r²SCAN molecular dynamics run on restructured bare β-Si₃N₄(0001) surface, one impact of a neutral 25 eV C atom, θ = 0° from the surface normal, impact parameter b = 1.78 Å (N, depth 0.8 Å) and 0.46 Å (Si, depth 1.9 Å), T_slab = 0 K, depth = 0 at the topmost host atom, negative above (remark: one trajectory, not a mean) finished: ΔPE at 20.5 fs = 7.93 eV, ΔPE at 26.3 fs = 6.70 eV, ΔPE at 74.5 fs = 4.97 eV, ΔPE at 171.4 fs = 3.32 eV, ΔPE at 292.5 fs = 0.32 eV, ΔPE at 450.8 fs = -2.01 eV
r²SCAN molecular dynamics run on F-modified a-HfO₂ (O → 2 F, 7.5 per nm²), initially bare, recoil ejection of HfF5 from the surface, outward-normal kick to the whole HfF₅ group incl. shared ligands, 2 Hf-F and 4 F-Hf bonds to the surface, Hf 1.82 Å below the highest atom, 1.19 nm² cell, 0 K, single trajectory at 16.5 eV recoil (remark: may be off, as the trajectory didn't conserve energy well; a learned potential made the glass) finished: ΔPE at 15.78 fs = 1.88 eV, ΔPE at 31.91 fs = 3.56 eV, ΔPE at 50.57 fs = 4.69 eV, ΔPE at 73.06 fs = 6.41 eV, ΔPE at 95.57 fs = 7.59 eV, ΔPE at 118.37 fs = 7.87 eV
r²SCAN molecular dynamics run on Si(100)-2×1 fully covered by F-Si-Si-F dimers, one impact of a neutral 75 eV Ar atom, incidence angle 0° from the normal, aiming point displaced 0.1 Å from the centre of the widest gap between the outermost atoms, closest approach of the incident line 1.89 Å to Si 1.2 Å down and 0.15 Å to Si 2.5 Å down from the top, substrate temperature 0 K, depths taken below the uppermost host atom, with negative values above it (remark: one trajectory, not a mean) finished: ΔPE at 21.3 fs = 8.92 eV, ΔPE at 25.1 fs = 24.25 eV, ΔPE at 26.9 fs = 35.10 eV, ΔPE at 87.1 fs = 22.09 eV, ΔPE at 211.9 fs = 17.08 eV, ΔPE at 336.9 fs = 15.62 eV
r²SCAN molecular dynamics run on Br-modified Ge(100) (1.6 Br atoms/nm² added to the clean p(2×2) buckled-dimer surface), recoil ejection of GeBr from the surface, single trajectory, recoil energy 6.775 eV, whole GeBr group kicked along the outward surface normal, 3 Ge–Ge bonds to the surface, group's Ge atom 2.18 Å below the topmost atom, 1.28 nm² cell, 0 K finished: ΔPE at 214.81 fs = 5.10 eV, ΔPE at 286.25 fs = 5.13 eV
r²SCAN molecular dynamics run on dimerized Si₀.₅Ge₀.₅(100) (2×1) with one Cl adsorbed on every dimer atom, one impact of a neutral 50 eV Ar atom, θ = 75°, impact parameters 1.96 Å to Cl at 2.0 Å above the top and 1.78 Å to Cl at 1.9 Å above the top, T = 0 K, depth z positive into the slab from the highest host atom, z < 0 above it (remark: one trajectory, not a mean) finished: ΔPE at 0.8 fs = -0.02 eV, ΔPE at 5 fs = -0.02 eV, ΔPE at 9.2 fs = -0.02 eV, ΔPE at 13.4 fs = -0.02 eV, ΔPE at 17.6 fs = -0.03 eV, ΔPE at 21.7 fs = -0.03 eV
r²SCAN molecular dynamics run on non-crystalline SiO₂ having 1.4 free OH groups per nm² of surface, one impact of a neutral 25 eV Ar atom, incident along the normal, aimed at a point 0.1 Å from the highest Si atom, on a line that passes 1.28 Å from O at the top and 1.96 Å from H 0.1 Å above the top, slab at 0 K, depths below the host's highest atom, negative above it (remark: the total energy wasn't well conserved; one trajectory, not a mean; a learned potential made the glass) finished: ΔPE at 502 fs = 4.80 eV
r²SCAN molecular dynamics run on GaN(0001) carrying 3 Cl per 4 outermost Ga, one impact of a neutral 35 eV Ar atom, 0° incidence, targeted 0.1 Å from the highest atom, which is Cl, passing 0.13 Å from Cl 2.1 Å over the top and 0.40 Å from Ga level with the top, 0 K slab, z positive into the surface from the host's highest atom (remark: one trajectory, not a mean) finished: ΔPE at 537.4 fs = 11.05 eV
r²SCAN molecular dynamics run on bare amorphous InGaZnO₄, one impact of a neutral 25 eV Ar atom, θ_i = 0°, aim point 0.1 Å off the centre of the largest gap between the top atoms, impact parameters 1.13 Å to O (1.8 Å below the top) and 1.83 Å to Zn (2.4 Å below the top), T = 0 K, depth zero at the host's topmost atom and positive inward (remark: the total energy wasn't well conserved; one trajectory, not a mean; a learned potential made the glass) finished: ΔPE at 43.9 fs = 7.47 eV, ΔPE at 53 fs = 8.82 eV, ΔPE at 74.9 fs = 13.78 eV, ΔPE at 110.2 fs = 12.55 eV, ΔPE at 193.8 fs = 12.54 eV, ΔPE at 298 fs = 11.40 eV